Simulation summary

Task: estimate the PBE+D3(BJ) result for AlB5P6 (P-6m2) (remark: without LO-TO splitting).
Answer: highest Γ-point phonon frequency 946 1/cm

Task: estimate the MACE-MPA-0+D3(BJ) (machine-learned potential) result for Sr3CdNb2O9 (P-3m1) (remark: without LO-TO splitting).
Answer: highest Γ-point phonon frequency 834 1/cm

Task: estimate the r2SCAN+D3(BJ) result for beta-magnesium chloride (ε_biax = +1% in the (0001) plane) (remark: without LO-TO splitting).
Answer: highest Γ-point phonon frequency 343 1/cm

Q: What does rev-vdW-DF2 give for SnZnPt2 (F-43m) (at p = 12 GPa) (remark: without LO-TO splitting)?
A: The highest Γ-point phonon frequency is 172 1/cm.